Computed values

| Crystal | Space group | Method | Electron effective mass [m0] |
|---|---|---|---|
| ordered ZnSe0.75Te0.25 | Cm | LDA | 0.09 |